When Ba₂Sr₃B₃O₉Cl [C222₁, no. 20] is calculated with r2SCAN meta-GGA, the formation energy is -3.06 eV atom⁻¹. We ran r2SCAN+rVV10 on LaBiSbO6 [Cmc21] and found that its calculated min. direct gap is 1.74 eV. When MnNa₂N₂ [Ibam, no. 72] is calculated with r2SCAN meta-GGA, the mass per unit volume is 3.30 g/cm³, the E_compound − E_competing phases is -29 meV per atom and the crystal binding energy relative to isolated atoms is 3.37 eV atom⁻¹. When MnBaSbSe₄ [Pccm, no. 49] is calculated with r2SCAN meta-GGA, the volume per atom is 32.7 Å³ per atom.